## LaPdAl in #62
r2SCAN results
nearest-neighbour Pd–Al distance: 2.59 Å
nearest-neighbour La–Pd distance: 2.88 Å

## Zr3SiN in #63
r2SCAN results
mean atomic volume: 16.6 Å^3/atom

## CsVP2O7 in #14
HSE06 results
calculated E_gap: 3.03 eV

## CaSc2Pd3 in #123
r2SCAN results
imaginary part of the dielectric constant due to interband transitions at 0.5 eV: 44
imaginary part of the dielectric constant due to interband transitions at 0.75 eV: 28
imaginary part of the dielectric constant due to interband transitions at 1 eV: 29
imaginary part of the dielectric constant due to interband transitions at 1.25 eV: 17
imaginary part of the dielectric constant due to interband transitions at 1.5 eV: 9.3
imaginary part of the dielectric constant due to interband transitions at 2 eV: 5.9

## TiPN3 in Amm2
r2SCAN results
electron effective mass along [010]: 0.56 m_0
m_e*[100]: 0.70 m_0
electron effective mass along the c axis: 17 m_0

## CsLi2TlBr6 in #1
r2SCAN+rVV10 results
energy separation ΔE to the next valence band: 0.04 eV

## Ni2IrGa in #123
r2SCAN results
abs(m_spin) on Ni (SOC): 0.47 μ_B
abs(m_spin) on Ir (SOC): 0.16 μ_B
total spin moment M_spin with spin–orbit coupling (SOC): 1.01 μB per formula unit

## FeNiPt in #9
r2SCAN results
principal EFG component V_zz at the Fe site: 2.15 ×10²¹ V/m²
Fe quadrupolar asymmetry parameter η_Q: 0.74
principal EFG component V_zz at the Ni site: 3.29 ×10²¹ V/m²
Ni quadrupolar asymmetry parameter η_Q: 0.25
abs(C_Q) for Ni: 12.9 MHz
highest nuclear quadrupole resonance frequency of nickel: 6.50 MHz

## Mg3RhCu2 in #164
r2SCAN results
imaginary part of the dielectric constant due to interband transitions at 0.5 eV: 66
imaginary part of the dielectric constant due to interband transitions at 0.75 eV: 47
imaginary part of the dielectric constant due to interband transitions at 1 eV: 21
imaginary part of the dielectric constant due to interband transitions at 1.25 eV: 11
imaginary part of the dielectric constant due to interband transitions at 1.5 eV: 9.5
imaginary part of the dielectric constant due to interband transitions at 2 eV: 14

## TlCdNpCl6 in P-31c
r2SCAN+rVV10 shifted to the HSE06 gap results
long-wavelength refractive index: 1.79
optical dielectric constant: 3.20
index of refraction n for 589 nm light: 1.83
long-wavelength refractive-index anisotropy: 0.046
Δn at 589 nm: 0.058
reciprocal dispersive power: 29

## K2OsO2(OH)4 in #139
r2SCAN results
electron effective mass: 3.00 m_0

## YTh2B6C3 in #191
r2SCAN results
nearest-neighbour B–C distance: 1.49 Å
nearest-neighbour Y–B distance: 2.61 Å
nearest-neighbour Th–C distance: 2.67 Å